Calculated properties

We ran transition-state theory on rev-vdW-DF2//r²SCAN+rVV10 on the reaction RuO4 → RuO4* (between the inhibitors) at a full inhibitor layer of butylphosphonic acid (bound by BuPO3H2 → PC4H10O3* + ½ H2; 5.7 per nm²), less one molecule per cell, on clean (0001) facet of Ru (1.57 nm² supercell, gas pressure 10 Pa) (remark: not checked against measurements; from a constrained structure, not a true saddle; other bonds change too; the adsorbed precursor is ionized, so this holds only at about one per cell; the reference layer relaxed to a lower form; the top may be a constrained point on the way into the layer; with estimated vibrations) and found that its log10 of the first-order rate constant for reaction of the adsorbed species, in s⁻¹, at 250 °C is 9.9. We ran r²SCAN + harmonic transition-state theory on interstitial nitrogen diffusion in palladium silicide in P-62m (fastest diffusion direction [001], 1 bar N2, dilute limit assumed, compound formation neglected) (remark: not checked against measurements; one saddle of the network is mostly a move of host atoms, with an assumed prefactor) and found that its base-10 logarithm of the permeability in atoms per meter per second at 100 °C is -23.3, its base-10 logarithm of the permeability in atoms per meter per second at 400 °C is -5.1 and its base-10 logarithm of the permeability in atoms per meter per second at 800 °C is 3.4.